DFT results

HSE06@PBE predicts that In2MgS4 in P6_3mc (+0.5% uniaxial strain along [1-100]) has a calculated smallest direct gap of 1.547 eV.
MACE-MPA-0 (machine-learned potential) gives HfY2N2S2 in I4/mmm a shear modulus (Hill average) of 70.22 GPa, a Young's modulus (Hill average) of 178.5 GPa, an elastic constant C11 of 262.5 GPa, an elastic constant C12 of 79.77 GPa, an elastic constant C13 of 53.52 GPa and an elastic constant C33 of 272.2 GPa.
r²SCAN predicts that TiW3Zr2C6 in P4mm (-1% biaxial strain in the (100) plane) has a volume of 11.0 Å³ per atom.
r²SCAN gives Ti2Ta5 in R-3m (-1% uniaxial strain along [11-20]) a volume of 17.8 Å³ per atom.